Calculations on the [001]-oriented step edge on the (110) face of nickel monoaluminide in No. 221 (stepped (210) surface, terraces 6.1 Å across, non-reconstructed one-layer step, edge termination of second-lowest PBEsol formation energy with chemical potentials halfway between their limits, most undercoordinated atom Ni (8 neighbors), depleted in Al by 0.5 atoms per repeat length relative to bulk and terraces, values for the Ni with 11 neighbors inside a 2.98 Å radius) with GGA-PBEsol yield a displacement u<sub>⊥</sub> from the bulk lattice site (normal to the vicinal plane, positive outwards) of -0.01 Å, an average relative bond-length change Δd/d<sub>bulk</sub> of -0.5 % and a centre of gravity of the occupied d states referenced to the Fermi energy of -1.93 eV.
With GGA-PBEsol, we obtain for the A step (close-packed, with a square microfacet) on the N-ended (111) surface of TiN in Fm-3m (unreconstructed, one layer high, from the vicinal (113) surface with terraces 4.3 Å wide, second lowest-energy edge termination in PBEsol at midway chemical potentials, whose least coordinated atom is Ti with 3 neighbours, with 1.3 fewer N atoms per period than the crystal and its terraces would have, for the N atom with 5 neighbours within 2.53 Å) a displacement u<sub>⊥</sub> from the bulk lattice site (normal to the vicinal plane, positive outwards) of 0.08 Å and an average relative bond-length change Δd/d<sub>bulk</sub> of -1.7 %.
Calculations on the B step (close-packed, with a triangular microfacet) on the (111) surface of Al3Sc (L12 structure, unreconstructed, one layer high, from the vicinal (221) surface with terraces 8.3 Å wide, lowest-energy edge termination in PBEsol at midway chemical potentials, whose least coordinated atom is Sc with 7 neighbours, with 0.33 more Sc atoms per period than the crystal and its terraces would have, for the Sc atom with 7 neighbours within 3.46 Å) with GGA-PBEsol yield a displacement u<sub>⊥</sub> from the bulk lattice site (normal to the vicinal plane, positive outwards) of 0.00 Å, an average relative bond-length change Δd/d<sub>bulk</sub> of -0.7 % and a centre of gravity of the occupied d states referenced to the Fermi energy of -1.25 eV.
Calculations on the [001]-oriented step edge on the (110) face of molybdenum in No. 229 (13-fold coordinated Mo atom (neighbors within 3.25 Å) on the stepped (310) surface with 4.4 Å wide terraces and unreconstructed single-layer steps) with GGA-PBEsol yield a displacement u<sub>⊥</sub> from the bulk lattice site (normal to the vicinal plane, positive outwards) of 0.03 Å, an average relative bond-length change Δd/d<sub>bulk</sub> of -0.5 % and a centre of gravity of the occupied d states referenced to the Fermi energy of -2.92 eV.
Calculations on the (101) surface plane of indium in No. 139 (body-centred tetragonal structure, 16.3 Å slab, relaxed in the 1×1 cell, cut between atomic planes 2.72 Å apart, for the outermost In atom) with r²SCAN (remark: in r2SCAN the structure is unstable, or nearly so, even before it's strained) yield an outward relaxation relative to the bulk-terminated position of 0.00 Å, a lateral atomic relaxation from the bulk-truncated position of 0.00 Å, a partial charge from Bader analysis of 0.04 e and a closest In–In separation of 3.227 Å.
With GGA-PBEsol, we obtain for the step running along [-12-10] that results from misorientation towards (0001) on the (10-11) surface of ruthenium in No. 194 ((30-34) vicinal slab, no reconstruction, step height 1 layer, terrace width 15.6 Å, short first interlayer spacing on the terrace, second-lowest-energy step-edge termination (PBEsol), minimum coordination number 7 at Ru, mean for Ru sites of coordination number 9 within 3.15 Å) a displacement u<sub>⊥</sub> from the bulk lattice site (normal to the vicinal plane, positive outwards) of -0.04 Å, an average relative bond-length change Δd/d<sub>bulk</sub> of -0.9 % and a centre of gravity of the occupied d states referenced to the Fermi energy of -2.69 eV.
With GGA-PBEsol, we obtain for the type A step (close-packed edge, {100}-type riser) between (111) terraces of nickel disilicide (CaF2-type, unreconstructed vicinal (113), 5.5 Å wide terraces terminated by a complete Si-Ni-Si trilayer, monolayer-high step, lowest-energy edge (PBEsol, midpoint of the chemical potential range), stoichiometric, least coordinated atom Si (CN = 5), at the Si site with CN = 9 within 2.80 Å) a displacement u<sub>⊥</sub> from the bulk lattice site (normal to the vicinal plane, positive outwards) of 0.05 Å and an average relative bond-length change Δd/d<sub>bulk</sub> of 0.6 %.
Calculations on the open ledge with line direction [11-2] on the (111)-oriented surface of copper in No. 225 (11-fold coordinated Cu atom (neighbors within 3.03 Å) on the stepped (243) surface with 7.6 Å wide terraces and unreconstructed single-layer steps) with GGA-PBEsol yield a displacement u<sub>⊥</sub> from the bulk lattice site (normal to the vicinal plane, positive outwards) of 0.03 Å, an average relative bond-length change Δd/d<sub>bulk</sub> of -0.2 % and a centre of gravity of the occupied d states referenced to the Fermi energy of -2.82 eV.
With r²SCAN, we obtain for the (111) surface plane of ruthenium monosilicide in No. 221 (Si atom 0.61 Å below the topmost atom on the Ru-terminated face of a relaxed 16.8 Å thick (1×1) slab, opposite face Si-terminated, cleaved between planes 0.84 Å apart) an outward relaxation relative to the bulk-terminated position of 0.04 Å, a lateral atomic relaxation from the bulk-truncated position of 0.00 Å, a partial charge from Bader analysis of 0.63 e and a minimum Si-Ru distance of 2.456 Å.
Calculations on the step (edge ∥ [011]) on the (100) surface (Al termination) of ruthenium aluminide in No. 221 (unreconstructed, one layer high, from the vicinal (6 -1 1) surface with terraces 12.6 Å wide, third lowest-energy edge termination in PBEsol at midway chemical potentials, whose least coordinated atom is Al with 7 neighbours, with 1 fewer Al atom per period than the crystal and its terraces would have, for the Ru atom with 12 neighbours within 3.09 Å) with GGA-PBEsol yield a displacement u<sub>⊥</sub> from the bulk lattice site (normal to the vicinal plane, positive outwards) of 0.07 Å, an average relative bond-length change Δd/d<sub>bulk</sub> of -0.6 % and a centre of gravity of the occupied d states referenced to the Fermi energy of -2.24 eV.
Calculations on the open ledge with line direction [11-2] on the (111)-oriented surface of rhodium in No. 225 (10-fold coordinated Rh atom (neighbors within 3.20 Å) on the stepped (243) surface with 8.0 Å wide terraces and unreconstructed single-layer steps) with GGA-PBEsol yield a displacement u<sub>⊥</sub> from the bulk lattice site (normal to the vicinal plane, positive outwards) of 0.03 Å, an average relative bond-length change Δd/d<sub>bulk</sub> of -0.2 % and a centre of gravity of the occupied d states referenced to the Fermi energy of -2.73 eV.
With GGA-PBEsol, we obtain for the open ledge with line direction [11-2] on the (111)-oriented surface of cobalt disilicide (CaF2 type, unreconstructed, intact Si-Co-Si terrace layer, step height 1 layer, vicinal plane (153), terrace width 5.6 Å, 3rd lowest-energy edge (PBEsol, midpoint μ), min. CN = 4 at Co, ΔN_Si = −1 per period vs. bulk + terraces, for Si with CN = 6 (r<sub>cut</sub> = 2.76 Å)) a displacement u<sub>⊥</sub> from the bulk lattice site (normal to the vicinal plane, positive outwards) of -0.19 Å and an average relative bond-length change Δd/d<sub>bulk</sub> of -3.6 %.
Calculations on the (103) surface plane of molybdenum disilicide in No. 139 (structure type C11b, slab: 16.2 Å, surface cell: 1×1, relaxed, layer spacing at cleavage plane: 2.00 Å, termination: Mo + Si on each face, site: Si, depth below topmost atom: 2.01 Å) with r²SCAN (remark: r2SCAN probably overstates the clean faces' magnetism) yield an outward relaxation relative to the bulk-terminated position of 0.02 Å, a lateral atomic relaxation from the bulk-truncated position of 0.00 Å, a partial charge from Bader analysis of -0.01 e and a minimum Si-Mo distance of 2.527 Å.
With r²SCAN, we obtain for the (310) surface of Al in Fm-3m (15.8 Å slab, relaxed in the 1×1 cell, cut between atomic planes 0.63 Å apart, for the Al atom 0.49 Å below the outermost atom) an outward relaxation relative to the bulk-terminated position of 0.02 Å, a lateral atomic relaxation from the bulk-truncated position of 0.01 Å, a partial charge from Bader analysis of 0.05 e and a closest Al–Al separation of 2.751 Å.
Calculations on the (110) surface plane of carbon in No. 227 (18.9 Å slab model cut between planes separated by 1.26 Å, positions optimized in a (1×1) cell, carbon site 2.35 Å deeper than the outermost atom) with r²SCAN yield an outward relaxation relative to the bulk-terminated position of 0.00 Å, a lateral atomic relaxation from the bulk-truncated position of 0.00 Å, a partial charge from Bader analysis of -0.01 e and a closest C–C separation of 1.538 Å.
With r²SCAN, we obtain for the (110) surface plane of purple plague in No. 225 (fluorite, relaxed 1×1 slab, thickness 17.0 Å, interlayer spacing at the cut 2.12 Å, mixed Au–Al termination on both faces, Au at a depth of 2.13 Å from the outermost atom) an outward relaxation relative to the bulk-terminated position of -0.02 Å, a lateral atomic relaxation from the bulk-truncated position of 0.00 Å, a partial charge from Bader analysis of -3.56 e and a minimum Au-Al distance of 2.595 Å.
Calculations on the step along [001] on the (110) surface of Ta in Im-3m (unreconstructed, one layer high, from the vicinal (750) surface with terraces 13.9 Å wide, mean over the Ta atoms with 10 neighbours within 3.41 Å) with GGA-PBEsol yield a displacement u<sub>⊥</sub> from the bulk lattice site (normal to the vicinal plane, positive outwards) of -0.11 Å, an average relative bond-length change Δd/d<sub>bulk</sub> of -1.4 % and a centre of gravity of the occupied d states referenced to the Fermi energy of -1.57 eV.
With r²SCAN, we obtain for the (0001) surface plane of titanium in No. 194 (18.6 Å thick slab, relaxed (1×1) surface cell, cleaved between planes 2.32 Å apart, topmost Ti atom) (remark: in r2SCAN the structure is unstable, or nearly so, even before it's strained; r2SCAN probably overstates the clean faces' magnetism) an outward relaxation relative to the bulk-terminated position of -0.07 Å, a lateral atomic relaxation from the bulk-truncated position of 0.00 Å, a partial charge from Bader analysis of -0.13 e, a closest Ti–Ti separation of 2.772 Å and a magnetic moment on the atom of 0.75 μ_B.
With GGA-PBEsol, we obtain for the [1-10]-oriented step edge on the (110) face of tungsten disilicide (C11b structure, unreconstructed, one layer high, from the vicinal (3 3 -2) surface with terraces 11.7 Å wide, second lowest-energy edge termination in PBEsol at midway chemical potentials, whose least coordinated atom is Si with 5 neighbours, stoichiometric, mean over the Si atoms with 9 neighbours within 3.13 Å) a displacement u<sub>⊥</sub> from the bulk lattice site (normal to the vicinal plane, positive outwards) of 0.10 Å and an average relative bond-length change Δd/d<sub>bulk</sub> of 1.0 %.